Q: What does HSE06 give for the nitrogen-silver pair (NO–AgZn) in ZnO (charge -1, spin 1/2, about C3v symmetry, nucleus: Zn with 1 N at 1.92 Å and 3 O at 1.99 to 2.02 Å, 1.92 Å from the atom with the most spin, mean of 3 alike)?
A: The quadrupole coupling eQVzz/h of ⁶⁷Zn is -19.6 MHz, the field-gradient asymmetry η is 0.56, the net spin on the atom (in its Voronoi cell) is 0.011 electrons, the net s spin on the atom (in its PAW sphere) is -0.005 electrons, the net p spin on the atom (in its PAW sphere) is -0.002 electrons and the net d spin on the atom (in its PAW sphere) is 0.015 electrons.